Relaxed structures from a DFT study of a free-standing 0.63 nm diameter [100] nanowire of Os2Al3 (I4/mmm); 7 atoms per repeat

They can include metastable forms, forms that only their symmetry keeps from distorting, and reference structures, such as a clean host or a free molecule. Many lattices were held, and may come from another functional.

A wire (4 Al and 3 Os atoms), relaxed in PBEsol:
7
Lattice="3.1061 0 0 0 16.4 0 0 -8.2 14.2028" pbc="T F F"
Os 1.553 4.503 4.702
Al 0 3.002 6.016
Al 0 5.812 6.005
Os 1.553 1.703 7.53
Os 1.553 4.662 7.658
Al 0 3.021 8.824
Al 0 5.998 8.974

A wire (4 Al and 3 Os atoms), relaxed in r2SCAN:
7
Lattice="3.1061 0 0 0 16.4 0 0 -8.2 14.2028" pbc="T F F"
Os 1.553 4.5 4.683
Al 0 3.031 6.044
Al 0 5.775 6.001
Os 1.553 1.686 7.527
Os 1.553 4.683 7.679
Al 0 3.017 8.789
Al 0 6.007 8.986

A wire (4 Al and 3 Os atoms, net moment 0.9 μB), relaxed in r2SCAN:
7
Lattice="3.1061 0 0 0 16.4 0 0 -8.2 14.2028" pbc="T F F"
Os 1.553 4.498 4.675
Al 0 3.03 6.045
Al 0 5.77 6.006
Os 1.553 1.669 7.527
Os 1.553 4.692 7.681
Al 0 3.026 8.777
Al 0 6.016 8.999
